Crystal, Symmetry, Case, Theory, Remark, Result
Al4Sr, "I4/mmm, #139", -, r2SCAN, -, intraband plasma frequency ωp (isotropic average) 6.046 eV; intraband plasma frequency ωp (E ∥ ab) 5.201 eV; free-carrier plasma energy in the c direction 7.454 eV; orientationally averaged ρλ figure of merit 12.28 10⁻¹⁶ Ω m²; product of resistivity and electron mean free path in the ab plane 16.33 10⁻¹⁶ Ω m²; c-axis resistivity–mean free path product 8.203 10⁻¹⁶ Ω m²
Ti3Nb2Au, P4/mmm, -, PBEsol, -, intraband plasma frequency ωp (isotropic average) 4.922 eV; intraband plasma frequency ωp (E ∥ ab) 5.521 eV; free-carrier plasma energy in the c direction 3.422 eV; orientationally averaged ρλ figure of merit 6.948 10⁻¹⁶ Ω m²; product of resistivity and electron mean free path in the ab plane 5.540 10⁻¹⁶ Ω m²; c-axis resistivity–mean free path product 14.12 10⁻¹⁶ Ω m²
ordered Hf0.5Zr0.5Pd, "Pmmm, #47", on the lattice of HfZrAu2, PBEsol, doubtful, intraband plasma frequency ωp (isotropic average) 5.942 eV
MoNbRu4, "P-6m2, #187", on the lattice of NbW4Mo, PBEsol, -, intraband plasma frequency ωp (isotropic average) 4.103 eV; intraband plasma frequency ωp (E ∥ ab) 3.644 eV; free-carrier plasma energy in the c direction 4.894 eV; orientationally averaged ρλ figure of merit 14.58 10⁻¹⁶ Ω m²; product of resistivity and electron mean free path in the ab plane 17.05 10⁻¹⁶ Ω m²; c-axis resistivity–mean free path product 11.31 10⁻¹⁶ Ω m²